When gaseous YCl3(NH2Me) is calculated with PBE0-D3(BJ), the Y-Cl distance (centre to ligand) is 2.464 Å, the Y-N distance (centre to ligand) is 2.404 Å, the intrinsic atomic orbital charge on the central Y is 1.21 e and the Bader charge on the central Y is 2.14 e.
We ran ωB97X-D3(BJ) on a ligand-transfer intermediate in the gas-phase reaction YCl$_3$ + BH$_3$ → YHCl$_2$ + BH$_2$Cl (singlet spin state, old bonds retained alongside the new) and found that its Y-Cl distance (bond that the reaction breaks) is 2.58 Å, its Y-Cl Mayer bond order (bond that the reaction breaks) is 0.57, its B-H distance (bond that the reaction breaks) is 1.23 Å, its B-H Mayer bond order (bond that the reaction breaks) is 0.79, its Y-H distance (bond that the reaction forms) is 2.32 Å and its Y-H Mayer bond order (bond that the reaction forms) is 0.18.